First-principles data

We ran RPBE on rescaled rev-vdW-DF2 geometries on N in a subsurface interstitial site of stepped Mo(321) (N coverage of 1.8 atoms/nm², most favorable site 2.15 to 4.3 Å beneath the surface) (remark: the same calculation in rev-vdW-DF2 missed its lab check on pure metals) and found that its absorption energy (N taken from gaseous NH3 minus 3/2 H2, negative if exothermic) is 1.65 eV and its energy relative to N on the surface is 1.98 eV.
When subsurface interstitial S under the Al/Ir-terminated IrAl(110) surface (2.0 S atoms/nm², most stable site 2.15 to 4.3 Å deep) is calculated with rev-vdW-DF2 (remark: this method missed its lab check on pure metals; a whole plane shifted sideways, so it may depend on the slab's size), the absorption energy (S taken from gaseous H2S minus H2, negative if exothermic) is 5.19 eV and the energy relative to S on the surface is 6.76 eV.
When interstitial silicon just below the Al/Ni-terminated (110) surface of NiAl (Si coverage of 1.4 atoms/nm², most favorable site 2.15 to 4.3 Å beneath the surface) is calculated with RPBE on rescaled rev-vdW-DF2 geometries (remark: the same calculation in rev-vdW-DF2 missed its lab check on pure metals; metastable, as a structure with a displaced host atom lies over 1 eV lower), the absorption energy (Si taken from solid Si, negative if exothermic) is 3.96 eV and the energy relative to Si on the surface is 3.67 eV.
When interstitial chlorine just below the Al/Sc-terminated (111) surface of Al3Sc (Cl coverage of 1.1 atoms/nm², most favorable site 2.15 to 4.3 Å beneath the surface) is calculated with RPBE on rescaled rev-vdW-DF2 geometries (remark: the same calculation in rev-vdW-DF2 missed its lab check on pure metals; a host atom moved far off its site), the absorption energy (Cl taken from gaseous HCl minus ½ H2, negative if exothermic) is 3.87 eV and the energy relative to Cl on the surface is 5.12 eV.
We ran RPBE on rescaled rev-vdW-DF2 geometries on subsurface interstitial O under the Pt(111) surface (2.1 O atoms/nm², most stable site 2.15 to 4.3 Å deep) (remark: the same calculation in rev-vdW-DF2 missed its lab check on pure metals) and found that its absorption energy (O taken from gaseous H2O minus H2, negative if exothermic) is 4.06 eV and its energy relative to O on the surface is 2.63 eV.
When S at a subsurface interstitial site of Si-terminated C54-TiSi2(111) (axes a < b < c, 1.5 S atoms/nm², most stable site 2.15 to 4.3 Å deep) is calculated with r2SCAN+rVV10 on rescaled rev-vdW-DF2 geometries (remark: the same calculation in rev-vdW-DF2 missed its lab check on pure metals; the clean surface is partly reconstructed; metastable, as a structure with a displaced host atom lies over 1 eV lower), the absorption energy (S taken from gaseous H2S minus H2, negative if exothermic) is 4.25 eV and the energy relative to S on the surface is 5.57 eV.
We ran r2SCAN+rVV10 on rescaled rev-vdW-DF2 geometries on an interstitial N atom beneath the Al3Ta(110) surface with Al termination (N coverage of 1.4 atoms/nm², most favorable site at most 2.15 Å beneath the surface) (remark: the same calculation in rev-vdW-DF2 missed its lab check on pure metals) and found that its absorption energy (N taken from gaseous NH3 minus 3/2 H2, negative if exothermic) is 1.24 eV and its energy relative to N on the surface is 1.13 eV.
We ran BEEF-vdW on rescaled rev-vdW-DF2 geometries on subsurface silicon occupying an interstitial position in Rh(111) (Si coverage of 1.8 atoms/nm², most favorable site 2.15 to 4.3 Å beneath the surface) (remark: the same calculation in rev-vdW-DF2 missed its lab check on pure metals; metastable, as a structure with a displaced host atom lies lower) and found that its absorption energy (Si taken from solid Si, negative if exothermic) is 1.25 eV and its energy relative to Si on the surface is 2.34 eV.
When subsurface interstitial P under the W(110) surface (1.8 P atoms/nm², most stable site 2.15 to 4.3 Å deep) is calculated with RPBE on rescaled rev-vdW-DF2 geometries (remark: the same calculation in rev-vdW-DF2 missed its lab check on pure metals), the absorption energy (P taken from gaseous PH3 minus 3/2 H2, negative if exothermic) is 5.98 eV and the energy relative to P on the surface is 8.23 eV.
When subsurface interstitial N under the Al(111) surface (2.0 N atoms/nm², most stable site 2.15 to 4.3 Å deep) is calculated with rev-vdW-DF2 (remark: this method missed its lab check on pure metals), the absorption energy (N taken from gaseous NH3 minus 3/2 H2, negative if exothermic) is -0.25 eV and the energy relative to N on the surface is 0.22 eV.
We ran RPBE on rescaled rev-vdW-DF2 geometries on subsurface interstitial H under the Ni/Si-terminated NiSi(010) surface (axes b < a < c, 1.7 H atoms/nm², most stable site up to 2.15 Å deep) (remark: the same calculation in rev-vdW-DF2 missed its lab check on pure metals) and found that its absorption energy (H taken from gaseous ½ H2, negative if exothermic) is 0.89 eV and its energy relative to H on the surface is 1.22 eV.
When subsurface carbon occupying an interstitial position in Ru(0001) (C coverage of 1.7 atoms/nm², most favorable site at most 2.15 Å beneath the surface) is calculated with r2SCAN+rVV10 on rescaled rev-vdW-DF2 geometries (remark: the same calculation in rev-vdW-DF2 missed its lab check on pure metals), the absorption energy (C taken from gaseous CH4 minus 2 H2, negative if exothermic) is 2.56 eV and the energy relative to C on the surface is 1.33 eV.
When subsurface interstitial C under the Al/Co-terminated CoAl(110) surface (1.5 C atoms/nm², most stable site up to 2.15 Å deep) is calculated with RPBE on rescaled rev-vdW-DF2 geometries (remark: the same calculation in rev-vdW-DF2 missed its lab check on pure metals), the absorption energy (C taken from gaseous CH4 minus 2 H2, negative if exothermic) is 2.72 eV and the energy relative to C on the surface is 0.79 eV.
We ran rev-vdW-DF2 on interstitial carbon just below the Al/Rh-terminated (110) surface of RhAl (C coverage of 1.3 atoms/nm², most favorable site at most 2.15 Å beneath the surface) (remark: this method missed its lab check on pure metals) and found that its absorption energy (C taken from gaseous CH4 minus 2 H2, negative if exothermic) is 3.75 eV and its energy relative to C on the surface is 0.74 eV.
When an interstitial B atom beneath the CoSi2(111) surface with Si termination (B coverage of 2.0 atoms/nm², most favorable site at most 2.58 Å beneath the surface) is calculated with rev-vdW-DF2 (remark: this method missed its lab check on pure metals; the thin clean slab is slightly more stable with its upper planes slid; metastable, as a structure with a displaced host atom lies over 1 eV lower), the absorption energy (B taken from gaseous BH3 minus 3/2 H2, negative if exothermic) is 0.93 eV and the energy relative to B on the surface is 0.98 eV.
When an interstitial N atom beneath the TaSi2(10-12) surface with Si termination (N coverage of 1.0 atoms/nm², most favorable site 2.15 to 4.3 Å beneath the surface) is calculated with r2SCAN+rVV10 on rescaled rev-vdW-DF2 geometries (remark: the same calculation in rev-vdW-DF2 missed its lab check on pure metals), the absorption energy (N taken from gaseous NH3 minus 3/2 H2, negative if exothermic) is 2.28 eV and the energy relative to N on the surface is 2.72 eV.
When subsurface interstitial H under the Pd(111) surface (1.7 H atoms/nm², most stable site 2.15 to 4.3 Å deep) is calculated with rev-vdW-DF2 (remark: this method missed its lab check on pure metals), the absorption energy (H taken from gaseous ½ H2, negative if exothermic) is -0.03 eV and the energy relative to H on the surface is 0.54 eV.
We ran r2SCAN+rVV10 on rescaled rev-vdW-DF2 geometries on interstitial oxygen just below the Co/Si-terminated (100) surface of CoSi (O coverage of 1.3 atoms/nm², most favorable site 2.15 to 4.3 Å beneath the surface) (remark: the same calculation in rev-vdW-DF2 missed its lab check on pure metals; the slab may have a lower magnetic state; the clean slab may be magnetic) and found that its absorption energy (O taken from gaseous H2O minus H2, negative if exothermic) is 3.12 eV.
We ran RPBE on rescaled rev-vdW-DF2 geometries on subsurface fluorine occupying an interstitial position in Cu(111) (F coverage of 2.0 atoms/nm², most favorable site 2.15 to 4.3 Å beneath the surface) (remark: the same calculation in rev-vdW-DF2 missed its lab check on pure metals) and found that its absorption energy (F taken from gaseous HF minus ½ H2, negative if exothermic) is 2.95 eV and its energy relative to F on the surface is 3.01 eV.
When subsurface interstitial O under the Ru/Si-terminated CsCl-type RuSi(110) surface (O coverage of 1.4 atoms/nm², most favorable site 2.15 to 4.3 Å beneath the surface) is calculated with rev-vdW-DF2 (remark: this method missed its lab check on pure metals), the absorption energy (O taken from gaseous H2O minus H2, negative if exothermic) is 3.29 eV and the energy relative to O on the surface is 3.53 eV.
When subsurface interstitial H under the Si-terminated tetragonal WSi2(112) surface (1.2 H atoms/nm², most stable site 2.15 to 4.3 Å deep) is calculated with rev-vdW-DF2 (remark: this method missed its lab check on pure metals), the absorption energy (H taken from gaseous ½ H2, negative if exothermic) is 0.99 eV and the energy relative to H on the surface is 1.61 eV.
When subsurface interstitial O under the ferromagnetic Co(0001) surface (O coverage of 2.1 atoms/nm², most favorable site 2.15 to 4.3 Å beneath the surface) is calculated with r2SCAN+rVV10 on rescaled rev-vdW-DF2 geometries (remark: the same calculation in rev-vdW-DF2 missed its lab check on pure metals), the absorption energy (O taken from gaseous H2O minus H2, negative if exothermic) is 2.09 eV and the energy relative to O on the surface is 2.46 eV.